Simulation summary

Crystal, Symmetry, System, Method, Result, measured
magnesium metasilicate (MgSiO3), No. 12, -, PBEsol, B0 137 GPa, "MgSiO3 (perovskite, Pnma): bulk modulus = 247 GPa (single crystal, 298 K, isothermal, K0' = 4, X-ray diffraction compression)"
Ti3C2Ga MAX phase, -, -, PET-OMAD-S (machine-learned potential), mean atomic volume 12.2 Å3/atom, -
RhMoHfTa, No. 99, using the TaNbMoRh cell parameters, PBEsol, "mean density of states in a window of roughly ±0.2 eV centred on EF 0.510 states/eV per atom; isotropically averaged Drude plasma energy 3.776 eV; ab-plane unscreened plasma frequency 4.134 eV; ħω_p,c 2.933 eV; product of resistivity and electron mean free path, averaged over directions 18.50 10⁻¹⁶ Ω m²; basal-plane ρλ 15.03 10⁻¹⁶ Ω m²", -
Ga3PSb2, No. 156, +3% [0001]/[11-20] shear strain, optB86b-vdW, mean density of states in a window of roughly ±0.2 eV centred on EF 0.050 states/eV per atom, -